Calculated properties

According to PET-MAD-S 1.6 (machine-learned potential), Ga5N2As2Sb in Cm has a Debye temperature from elastic constants of 359.0 K.
At the PBEsol level, Sr₂WO₄ in I4/mmm (+1% (100) biaxial strain) shows an electronic DOS in a window of about ±0.2 eV centered on the Fermi energy of 0.324 states/eV per atom, a strain-induced change in total energy of 1.716 meV/atom and a mean biaxial stress (tension positive) of 2.169 GPa.
According to HSE06, Rb₃TaS₄ in I4̄3m has a ΔH_f of -1.33 eV atom⁻¹.
At the PBEsol+DMFT level, Hf₅Mn₄Cu in P4/mmm shows a maximum long-time d-shell magnetic moment in the paramagnetic phase of 0.814 Bohr magnetons, an instantaneous d-shell moment (maximum over sites) of 2.050 Bohr magnetons and a quasiparticle mass enhancement of 1.483.